Computed values

According to r2SCAN shifted to the HSE06 gap, CuMo2O8Y [No. 1] has a RI (long-wavelength limit) of 2.47, an ε∞ of 6.12, an optical constant n at 589 nm of 2.95, a long-wavelength refractive-index anisotropy of 0.522, an optical anisotropy Δn (589 nm) of 1.002 and an E_onset (direct absorption, α = 1/μm) of 2.00 eV.
At the r2SCAN+rVV10 level, Br2Cs2I4Pu [No. 12] shows a distance to the convex hull of 6 meV/atom, a cohesive energy per atom of 3.17 eV atom⁻¹, a ρ of 5.14 g/cm3 and a ΔEf with SOC of -1.618 eV atom⁻¹.
According to r2SCAN, GaNb5Sb2 [No. 140] has a N(EF) including spin-orbit coupling of 0.45 per eV per atom.
According to r2SCAN+rVV10, AsCl5 [No. 59] has an average Bader charge of As of 1.90 e and an average Bader charge of Cl of -0.38 e.